| crystal | space group | system | theory | remark | result |
|---|---|---|---|---|---|
| La$_8$Sc$_7$MoO$_{24}$ (lanthanum scandium molybdenum oxide) | #2 | - | HSE06 hybrid DFT | - | net magnetization 0.0 μB/atom |
| GdNiSb2 | P4/nmm | (101) surface | r2SCAN meta-GGA | - | work function φ 4.5 eV |
| Nb-Pd-Ga compound Nb$_6$PdGa | #200 | (100) surface plane | r2SCAN meta-GGA | on the Nb side of (100), next to Nb | r²SCAN barrier height ΔE‡ for dissociating adsorbed N$_2$ 1.79 eV; N$_2$ dissociation TS energy (r2SCAN) -1.888 eV |
| SrCrTeO$_6$ | #149 | - | r2SCAN meta-GGA | - | net magnetization 0.0 μB/atom |